Simulation summary

According to RPBE ΔSCF on r²SCAN+rVV10 geometries, an N atom (in C4H12N2Ti; bonded to 2 C and Ti) of the adsorbed product of the step Ti(NMe2)3* → Ti(NMe2)2* + NMe2* (earlier: Ti(NMe2)4 dissociates at its bond to NMe2) on adsorbate-free Ru(0001) (areal coverage of 0.99 per square nanometer) (remark: its lab check passed, but had no case like this; the product may have lower forms; the hole is probably overscreened in this small cell) has a N 1s binding energy (referenced to the Fermi level, calibrated to one measured line) of 397.74 eV.